TiAl7 in #225, (001) plane strained biaxially by +1%; r²SCAN; D_calc 3.066 g/cm³; mean distance to the closest neighbouring atom 2.821 Å; smallest first-neighbour distance of aluminum 2.821 Å; largest Al–ligand distance in the first coordination shell 2.849 Å; strain perpendicular to the (001) plane -1.012 %
NaSrTiBiO6 in #216; r²SCAN; D_calc 5.959 g/cm³; mean distance to the closest neighbouring atom 2.136 Å; lattice parameter a 8.024 Å; ⟨d⟩ from the Ti site to its 6 NNs 1.945 Å
Ga5Al2P5Sb2 in #160; r²SCAN; D_calc 4.192 g/cm³; mean distance to the closest neighbouring atom 2.398 Å; lattice parameter a 3.997 Å; c-axis length 68.81 Å; ⟨d⟩ from the P site to its 4 NNs 2.407 Å
V6Zn2N in #123; r²SCAN; D_calc 6.684 g/cm³; mean distance to the closest neighbouring atom 2.248 Å; lattice parameter a 4.001 Å; c-axis length 6.989 Å; average first-shell bond length around the V site 2.529 Å
Co3NiGa2 in #164; r²SCAN; D_calc 9.146 g/cm³; mean distance to the closest neighbouring atom 2.423 Å; lattice parameter a 3.990 Å; c-axis length 4.937 Å; ⟨d⟩ from the Co site to its 14 NNs 2.614 Å
FeV2TeS5 in #8; r2SCAN+rVV10; D_calc 4.378 g/cm³; mean distance to the closest neighbouring atom 2.330 Å; lattice parameter a 12.44 Å; length of lattice vector b 3.141 Å; c-axis length 9.669 Å; β (conventional cell) 116.5 °
Pb3BeS2Se2 in R3m; PBEsol; D_calc 7.459 g/cm³; mean distance to the closest neighbouring atom 2.730 Å; lattice parameter a 3.963 Å; c-axis length 41.87 Å; ⟨d⟩ from the Be site to its 6 NNs 2.621 Å
HfWV2C4 in #12; r²SCAN; D_calc 10.47 g/cm³; mean distance to the closest neighbouring atom 2.097 Å; lattice parameter a 10.05 Å; length of lattice vector b 3.056 Å; c-axis length 5.370 Å; β (conventional cell) 100.0 °
NiZn2Cu4 in R3m; PBEsol; D_calc 8.936 g/cm³; mean distance to the closest neighbouring atom 2.505 Å; lattice parameter a 2.558 Å; c-axis length 43.64 Å; ⟨d⟩ from the Zn site to its 12 NNs 2.604 Å
Fe5Ni6Ge in #12; r²SCAN; D_calc 8.599 g/cm³; mean distance to the closest neighbouring atom 2.472 Å; lattice parameter a 12.33 Å; length of lattice vector b 5.096 Å; c-axis length 4.327 Å; β (conventional cell) 91.03 °
Co5NiIn6 in #65; r²SCAN; D_calc 9.497 g/cm³; mean distance to the closest neighbouring atom 2.692 Å; lattice parameter a 4.407 Å; length of lattice vector b 13.23 Å; c-axis length 6.251 Å; ⟨d⟩ from the In site to its 8 NNs 2.702 Å
Ta2WFe in #123, ferromagnetic (100) planes stacked antiferromagnetically; PBEsol; D_calc 16.36 g/cm³; mean distance to the closest neighbouring atom 2.691 Å